As1 La1 O1 Rh1 in P4/nmm; optB88-vdW; average DOS within approximately ±0.4 eV of the Fermi level 0.477 states/eV per atom
(11-20)-oriented Ba1 Cu1 surface in R-3m, d_slab = 8.7 Å; r2SCAN meta-GGA; average nearest-neighbor distance 2.826 Å; separation of the film's two opposite outermost atomic planes 6.753 Å; smallest interatomic separation 2.442 Å
ordered Sn0.5Ge0.5TaO3 in C2; DFT (PBEsol); heat of formation -2.17 eV atom⁻¹
(100)-oriented Al1 Co2 Ti2 surface in P4/mbm, d_slab = 13.5 Å; vdW-DF3-opt2; average DOS within approximately ±0.2 eV of the Fermi level 0.688 states/eV per atom
Mg3 Nb6 O11 in P-3m1, germanium-for-magnesium substitution (Ge_Mg) (6-fold site), substituted fraction x = 1/6; DFT-LDA; computed maximum bandgap in the neighbourhood of the Fermi energy 0.243 eV; computed HOMO-LUMO gap 0.243 eV
ordered NbAs0.375P0.625 in Pmm2; r2SCAN-L (remark: doubtful: it includes the strain energy of another functional's geometry); heat of formation -0.90 eV atom⁻¹
Hf2Ti2BiSb in I4mm, (100) surface, 4.0 Å film; r2SCAN meta-GGA; average nearest-neighbor distance 2.804 Å; separation of the film's two opposite outermost atomic planes 4.166 Å; smallest interatomic separation 2.718 Å
ordered LaPdSi0.5Ge1.5 in Amm2; DFT (PBEsol); average DOS within approximately ±0.4 eV of the Fermi level 0.424 states/eV per atom; enthalpy of mixing ΔH_mix from the Cmcm end members LaPdGe2 and LaPdSi2 14.84 meV atom⁻¹
Al3 Ga4 N7 in Cm, boron-for-gallium substitution (B_Ga) (site 4 of 4), substituted fraction x = 1/8; r2SCAN meta-GGA; energy of substitution 0.43 eV
(001)-oriented Te3 Y2 surface in Fddd, d_slab = 6.4 Å; HISS; ionization energy 5.46 eV
(110)-oriented Al2 In1 Ir3 surface in P4/mmm, d_slab = 4.2 Å; WC (remark: doubtful: it includes the strain energy of another functional's geometry); specific surface energy 2.19 J m⁻²
Ba4AgZn3 in Pmm2, neutral Ag vacancy, 32-atom cell, from the pure elements; DFT (PBEsol) (remark: doubtful: it relaxed to a cell whose proportions differ from the given one's by over 8%); defect formation enthalpy ΔHf 0.84 eV
ordered ReS1.5Se0.5 in P-1; DFT-LDA; computed bandgap 1.01 eV
N2 O1 Ta1 Y1 in Ima2; r2SCAN meta-GGA (remark: doubtful: it includes the strain energy of another functional's geometry); heat of formation -2.18 eV atom⁻¹
Ag1 Sb1 Se2 in R-3m; r2SCAN+D3(BJ); average DOS within approximately ±0.4 eV of the Fermi level 0.117 states/eV per atom
C3 N1 Si2 Ti8 in Cm; vdW-DF3-opt2 (remark: doubtful: it includes the strain energy of another functional's geometry); enthalpy of mixing ΔH_mix from the Cmcm end members Ti4SiN2 and Ti4SiC2 -6.915 meV atom⁻¹
Ru2Si in C2/m, (001) surface, 16.2 Å film; HSE12s; average DOS within approximately ±0.2 eV of the Fermi level 0.425 states/eV per atom
P4 Pd1 Sr3 in Immm, sodium-for-strontium substitution (Na_Sr) (8-fold site), substituted fraction x = 1/12; r2SCAN+SOC; energy of substitution 1.95 eV
(001)-oriented Ni1 Pt2 surface in I4/mmm, d_slab = 11.0 Å; rVV10; specific surface energy 1.92 J m⁻²
Ge1 La1 Zn1 in I-4m2; r2SCAN meta-GGA; average DOS within approximately ±0.4 eV of the Fermi level 0.512 states/eV per atom; Hill-averaged shear modulus GH 54.96 GPa; E_Hill 132.4 GPa; elastic stiffness coefficient c11 136.1 GPa; elastic stiffness coefficient c12 43.61 GPa; elastic stiffness coefficient c13 36.28 GPa
Nb1 Ni2 Ti1 Zn2, film with its surfaces parallel to the (10-10) planes, approximately 15 Å thick, with Co on the outermost Ni sites; HSE06 hybrid DFT (remark: doubtful); work function Φ 4.63 eV
Mg2SiO4 in Fd-3m, Ru substituting for Mg, 1 in 8; RS-DDH; computed maximum bandgap in the neighbourhood of the Fermi energy 5.321 eV; computed HOMO-LUMO gap 5.321 eV; vs measured: undoped Mg2SiO4 (forsterite, Pnma): band gap 8.4 eV (single crystal)
(001)-oriented P1 Pd1 S1 surface in P213, d_slab = 8.7 Å; rMS-RPBEl; average DOS within approximately ±0.2 eV of the Fermi level 0.402 states/eV per atom
Ag4 Cu1 In1 in P4/mmm, neutral missing copper atom (v_Cu), supercell size: 24 atoms; DFT (PBEsol); average DOS within approximately ±0.4 eV of the Fermi level 0.310 states/eV per atom